DFT results

Within DD-RSH-CAM, an interstitial H atom (H(i)) in monoclinic diarsenic triselenide (space group P21/c) is found to have a closest hydrogen–selenium distance, charge state +1 of 1.50 Å and a closest hydrogen–arsenic distance, charge state -1 of 1.55 Å.

Ti_W + H adatom pair in a suspended 2H-WSe2 monolayer was studied in DFT-HSE06 (remark: the same atoms are lower as another defect; such sites, shapes and spins missed their lab check), where its nearest-neighbor distance of the H atom (to Se) in the -1 charge state equals 1.64 Å and its Bader charge on H (q = -1) equals -0.07 e.

Within r2SCAN+rVV10, an interstitial H atom (H(i)) in cristobalite-like germanium(IV) selenide (space group I-42d) is found to have a closest hydrogen–selenium distance, charge state +1 of 1.49 Å and a closest hydrogen–selenium distance, charge state -1 of 1.53 Å.